Computed values

transition-state theory on optB88-vdW//r2SCAN+rVV10 gives the reaction O-[C6H12BO2]* + Hf(NMe2)4 → O-Hf(NMe2)3* + [C6H12BO2]NMe2 (Hf(NMe2)4 = tetrakis(dimethylamido)hafnium) at a full inhibitor layer of pinacolborane (bound by HBpin + H* → BC6H12O2* + H2; 3.3 per nm²) on non-crystalline HfO₂ with 6.7 surface OH groups per square nanometer (1.19 nm² cell, gas at 10 Pa) (remark: not checked against measurements; from a constrained structure, not a true saddle; one patch of a glass that a learned potential made; with estimated vibrations) a log k (base 10, k in s⁻¹) for the surface reaction from the adsorbed state at 250 °C of -58.9.